DFT results

When the (105) surface of Ta2Nb3Mo2 (I4mm) is calculated with r²SCAN, the surface energy γ is 2.7 J/m2.
We ran r²SCAN on the (116) surface of NbNi5Cu2 (I4/mmm) (no spin) and found that its surface energy γ is 2.2 J/m2.
When the (0001) surface of NbVInC (P63mc) is calculated with r²SCAN, the surface energy γ is 1.8 J/m2.
We ran r²SCAN on the (012) surface of Ba2Al3Si (Pmm2) and found that its surface energy γ is 0.8 J/m2.